Computed values

Crystal  Symmetry  Functional  Electronic DOS in a window of about ±0.4 eV centered on the Fermi energy [states/eV per atom]
Mo2Ta2W  I4mm  PBE  0.513